First-principles data

Calculations on an F atom (bonded to Ga of the surface; F-surface Ga 1.75 Å) of reacted SF6 (split into F3S (on N), F (on N) and 2 × F (on Ga)) on bare GaN(10-10) surface (coverage 1.01 per nm²) with HSE06 ΔSCF on r2SCAN+rVV10 geometries (remark: not checked against measurements; other products may be lower) yield a ΔBE(F 1s) vs. F bonded to S in SF6(g) of -6.53 eV.
Calculations on sodium- and scandium-codoped wurtzite ZnO, with 8.33% and 8.33% of cation sites occupied, respectively (stress-free, one quasi-random Zn40Na4Sc4O48 cell) with HSE06 (remark: the same calculation in r2SCAN+rVV10 missed its lab check) yield a high-frequency dielectric constant perpendicular to the c axis of 3.58 and an electronic dielectric constant along [0001] of 3.64.
With r2SCAN, we obtain for an In atom (bonded to 5 O; 3.48 Å from the defect) at an O vacancy (charge 0; the missing O was bonded to 1 In and 2 Ga; nearest metals In at 1.5 Å, Ga at 1.6 Å, Ga at 2.4 Å, Zn at 2.7 Å and In at 3.4 Å) in amorphous 3:1:1 indium-gallium-zinc oxide (remark: such values missed their lab check, which had only other elements; a learned potential made the glass) a ¹¹⁵In C_Q of -234 MHz and an electric field gradient asymmetry parameter of 0.63.
Calculations on an O atom (bonded to 2 In and 2 Ga; 3.03 Å from the defect) at an O vacancy (charge +2; the missing O was bonded to 2 Ga; nearest metals Ga at 1.9 Å, Ga at 2.7 Å, Ga at 2.8 Å, In at 2.8 Å and Ga at 3.1 Å) in In-Ga-O in the amorphous phase (In:Ga at. ratio 1:2) with HSE06 on r2SCAN geometries (remark: such values missed their lab check; a learned potential made the glass) yield an electric quadrupole coupling constant C_Q of the O-17 nucleus of -3.65 MHz.
Calculations on argon interstitial migration in platinum dialuminide (Fm-3m) (at rest Ar takes a site of Pt and pushes that atom out, under 1 bar of Ar, as if the solution stayed dilute and no compound formed) with r2SCAN+rVV10 + harmonic transition-state theory on rescaled r2SCAN geometries and vibrations (remark: not checked against measurements; the lowest interstitial has a host atom off its site, which may take a high barrier to reach; in the undisturbed crystal it would dissolve less, bind to vacancies much more strongly and perhaps move faster; the saddle has a very soft mode, so its vibrations are rough; one saddle of the network is mostly a move of host atoms, with an assumed prefactor; reaching this path from the most stable site may cost more) yield a common logarithm of the permeability coefficient in atoms per metre per second at 100 °C of -70.0, a common logarithm of the permeability coefficient in atoms per metre per second at 400 °C of -31.6 and a common logarithm of the permeability coefficient in atoms per metre per second at 800 °C of -13.7.
Calculations on Co on Si's site in Si2N2O (Cmc21) (charge +1, spin 3, about C1 symmetry, nucleus: Si with 1 O at 1.63 Å and 3 N at 1.71 Å, 3.18 Å from the atom with the most spin) with r2SCAN on HSE06 geometries (remark: the isotropic part lacks core polarization) yield a ²⁹Si isotropic hyperfine coupling constant of -1.99 MHz and an anisotropic ²⁹Si hyperfine constant b (A∥ = a + 2b) of -0.74 MHz.
Calculations on polar orthorhombic ZrO2 (space group 29) with cation-site La at 6.25% and compensating O vacancies on 1.56% of the O sublattice ((111) film at +1% biaxial strain, one quasi-random Zr30La2O63 cell, uniform polarization reversal through the tetragonal structure) with r2SCAN+rVV10 (remark: the tetragonal structure is distorted) yield a transition-state volume per cation of 34.90 Å³ and a calculated bandgap (at the transition state) of 3.8 eV.
With binary-encounter-Bethe (BEB) theory on Hartree-Fock orbitals with an ωB97M-V threshold, we obtain for gaseous Si(SH)3 (name: tris(sulfanyl)silicon) (remark: this method missed its lab check) a maximum total electron ionization cross section σ_max of 15.0 Å².
With PBEsol ΔSCF on r2SCAN+rVV10 geometries, we obtain for a surface Cu atom (bonded to 9 Cu, and to N of the adsorbate; 0.2 Å above the adsorbate-free surface's top heavy atom; one of 2 alike) beside the adsorbed product of the step SiH3(NiPr2) → SiH3* + NiPr2* on pristine Cu(111) (coverage 1.14 per nm²) (remark: its lab check passed, but had no case like this; the product may have lower forms) a Cu 2p3/2 core-level binding energy relative to EF (calibrated against one experimental peak) of 932.48 eV and a Cu 2p3/2 CLS relative to the substrate component of -0.33 eV.
Calculations on the reaction CNH* → NH* + C* on Al/Cu-terminated η2-CuAl(001) (axes b < c < a) with rev-vdW-DF2 (remark: not checked against measurements) yield a ΔEr (each adsorbed species calculated separately) of -0.18 eV.
Calculations on one Xe atom on free-standing monolayer h-BN with a triangular 16-atom hole (ten B and six N) whose 12 rim atoms are replaced by O (the relaxed defect's two sides differ, and one is called the upper) with r2SCAN+rVV10 (remark: r2SCAN+rVV10 missed its lab check on the few such cases measured) yield an upper-side physisorption energy E_ads, negative for binding of -0.138 eV.
Calculations on Pt on Si's site next to interstitial Si in diamond cubic Si (Fd-3m) (net spin 1 μB at charge +1 and 0 μB at charge 0) with DD-r2SCAN (remark: it has rearranged away from the named sites) yield a configuration-coordinate difference ΔQ between the q = +1 and q = 0 equilibrium geometries of 1.09 amu^½ Å and a peak atomic displacement for the +1/0 charge-state pair of 0.08 Å.